Simulation summary

Calculations on Ir₅Pd [P4/mmm, tetragonal] with r2SCAN yield a volume of 14.4 Å³/atom.
Calculations on La₄Cd₂Zn₂SbP₃O₄ [Fmm2, orthorhombic] with HSE06 yield a calculated band gap of 1.52 eV.